Computed values

Task: estimate the r²SCAN+rVV10 result for Sn4TeS3 (Pmn2_1, No. 31).
Answer: energy of formation -0.37 eV/atom

Q: What does r²SCAN give for BiInO3 (R-3, No. 148)?
A: The quadrupole coupling size (In) is 51.5 MHz, the highest NQR line (In) is 8.58 MHz, the field gradient Vzz (O) is 4.84 ×10²¹ V/m², the field gradient's asymmetry (O) is 0.50, the quadrupole coupling size (O) is 2.99 MHz and the highest NQR line (O) is 0.859 MHz.

Task: estimate the r²SCAN result for Ca2AlGe3 (Pnma).
Answer: plasma frequency 2.25 eV, rms Fermi velocity 4.90 ×10⁵ m/s, resistivity times mean free path 51.5 ×10⁻¹⁶ Ω m², lowest plasma frequency 0.88 eV, highest plasma frequency 3.28 eV and resistivity times mean free path along best axis 24.7 ×10⁻¹⁶ Ω m²

Task: estimate the r²SCAN result for La3Pt2CuIn3 (P-62m, No. 189).
Answer: nearest neighbours (Cu–In) 2.76 Å, nearest neighbours (Pt–In) 3.03 Å and nearest neighbours (La–Pt) 3.10 Å

Task: estimate the r²SCAN result for CoAl2Cr3S8 (R3m, No. 160).
Answer: net moment 0.00 μB/atom

Task: estimate the r²SCAN result for Zn2RhF8 (C2/m, No. 12).
Answer: mean Bader charge (Zn) 1.56 e, mean Bader charge (Rh) 2.04 e and mean Bader charge (F) -0.64 e

Q: What does r²SCAN give for ScPd2Au6 (C2/m)?
A: The plasma frequency is 5.25 eV, the rms Fermi velocity is 7.92 ×10⁵ m/s, the resistivity times mean free path is 14.9 ×10⁻¹⁶ Ω m², the lowest plasma frequency is 4.60 eV, the highest plasma frequency is 5.57 eV and the resistivity times mean free path along best axis is 13.0 ×10⁻¹⁶ Ω m².

Q: What does r²SCAN give for Nb2WAu (Cmmm, No. 65)?
A: The elastic constant (C44) is 32.8 GPa, the elastic constant (C55) is 48.5 GPa and the elastic constant (C66) is 97.7 GPa.

Task: estimate the r²SCAN result for Zr2O (P312, No. 149).
Answer: permittivity at 633 nm (ε1) 2.6 and permittivity at 633 nm (ε2) 23

Q: What does r²SCAN give for Mo12PtSi3 (Pmmm)?
A: The absorption of a small sphere in water (400 to 700 nm) is 8.8 μm²/μm³ and the absorption of a small sphere in water (700 to 1350 nm) is 3.1 μm²/μm³.

Q: What does r²SCAN+U give for La4Co3RuO12 (P-1)?
A: The magnetisation is 0.43 T.

Task: estimate the r²SCAN+rVV10 result for CrNb2Se6 (P-1, No. 2).
Answer: shear modulus 19.2 GPa, Young's modulus 48.4 GPa, Poisson ratio 0.26, density 5.78 g/cm³, hydrostatic bulk modulus 30.4 GPa and universal anisotropy index 4.6

Q: What does r²SCAN+rVV10 give for K3La2BiS6 (C2/m, No. 12)?
A: The energy above hull is 0.0 meV/atom, the cohesive energy is 4.48 eV/atom, the density is 3.93 g/cm³ and the formation energy with spin-orbit coupling is -1.759 eV/atom.

Q: What does r²SCAN+rVV10 give for C17H11Br2NO2 (P-1, No. 2)?
A: The nearest neighbours (C–H) is 1.08 Å, the nearest neighbours (C–O) is 1.22 Å, the nearest neighbours (C–C) is 1.36 Å, the nearest neighbours (C–N) is 1.37 Å and the nearest neighbours (C–Br) is 1.88 Å.

Task: estimate the r²SCAN result for LiPuO3 (Pnma, No. 62).
Answer: nearest neighbours (Li–O) 1.95 Å and nearest neighbours (Pu–O) 2.05 Å

Q: What does r²SCAN give for Pd3BiTe (P2/m)?
A: The width of hyperbolic range is 0.00 eV and the mean interband ε2 from 800 to 2500 nm is 35.

Q: What does r²SCAN give for La10In3Sn3 (P-62m, No. 189)?
A: The mean Bader charge (La) is 1.12 e, the mean Bader charge (In) is -1.81 e and the mean Bader charge (Sn) is -1.93 e.

Q: What does r²SCAN give for La2Au4Ga3Ge (P-4m2, No. 115)?
A: The mean Bader basin volume (La) is 22.5 Å³, the mean Bader basin volume (Au) is 24.8 Å³, the mean Bader basin volume (Ga) is 15.6 Å³ and the mean Bader basin volume (Ge) is 18.0 Å³.

Q: What does r²SCAN give for Sr2MgCuZn2 (Ibam, No. 72)?
A: The colour CIELAB (L*) is 84, the colour CIELAB (a*) is -1, the colour CIELAB (b*) is -1 and the colour CIELAB (C*) is 2.

Q: What does r²SCAN+rVV10 give for RbKNbBr6 (P-31c, No. 163)?
A: The volume is 37.2 Å³/atom.

Q: What does r²SCAN give for LaWGe3 (P6_3/mmc, No. 194)?
A: The states at the Fermi level is 0.26 per eV per atom.

Task: estimate the HSE result for RbNa2AuO2 (Pnnm, No. 58).
Answer: calculated least direct gap 3.49 eV, calculated band gap with spin-orbit coupling 3.26 eV and calculated least direct gap with spin-orbit coupling 3.26 eV

Task: estimate the r²SCAN+rVV10 result for Ca5Al2Sb6 (Pbam, No. 55).
Answer: electron density of states mass 0.84 m_e, effective density of conduction states at 300 K 1.9e+19 per cm³, distance to the next conduction band 0.00 eV, hole mass 0.44 m_e, hole density of states mass 1.5 m_e and effective density of valence states at 300 K 4.6e+19 per cm³

Task: estimate the r²SCAN result for Ni7Rh2Cu (P-1).
Answer: electrons per atom (filled shells, Ni 3d) 8.8, band centre from the Fermi level (filled shells, Ni 3d) -2.25 eV, electrons per atom (filled shells, Rh 4d) 8.4, band centre from the Fermi level (filled shells, Rh 4d) -3.19 eV, electrons per atom (filled shells, Cu 3d) 9.7 and band centre from the Fermi level (filled shells, Cu 3d) -3.08 eV